Crystal & System & Theory & Remark & Result \\
\hline
elementary step CH$_{3}$CH$_{2}$OH(ad) → CH$_{3}$CHOH(ad) + H(ad) on acac-modified Ir(111) (ligand density 3.1 nm⁻²) & 1.61 nm² cell, acac: acetylacetonate & rev-vdW-DF2 & the layer has a lower arrangement that the search missed; the search may have missed a lower arrangement of the layer & C-H bond length in the transition state (breaking bond) 1.66 angstrom; magnitude of the TS imaginary frequency with the slab atoms held fixed 681 1/cm; net adsorbate charge at the transition state from Bader analysis 0.11 e; ΔZPE‡ (forward) -0.17 eV \\
CH$_{3}$CH(CH$_{3}$)OH* dissociation to CH$_{3}$C(CH$_{3}$)OH* and H* on Ru(0001) with 1.9 preadsorbed methylcyclopentadienyl groups per nm² & 1.59 nm² cell & rev-vdW-DF2 & - & C-H bond length in the transition state (breaking bond) 1.48 angstrom; magnitude of the TS imaginary frequency with the slab atoms held fixed 842 1/cm; net adsorbate charge at the transition state from Bader analysis -0.14 e; ΔZPE‡ (forward) -0.17 eV \\
dissociation of adsorbed CH$_{3}$O into HCHO* and H* on Al-terminated NiAl(100) & - & rev-vdW-DF2 & - & C-H bond length in the transition state (breaking bond) 1.67 angstrom; magnitude of the TS imaginary frequency with the slab atoms held fixed 1054 1/cm; net adsorbate charge at the transition state from Bader analysis -1.51 e; ΔZPE‡ (forward) -0.20 eV \\
reaction Rh(EtCp)(chd)* + O* → Rh(cyclo[CH2CHCHCHCHCH])(EtCp)* + OH* on Rh(100) & chd: 1,3-cyclohexadiene & rev-vdW-DF2 & - & C-H bond length in the transition state (breaking bond) 1.45 angstrom; H-O bond length in the transition state (forming bond) 1.18 angstrom; magnitude of the TS imaginary frequency with the slab atoms held fixed 1282 1/cm; net adsorbate charge at the transition state from Bader analysis -0.41 e; ΔZPE‡ (forward) -0.14 eV \\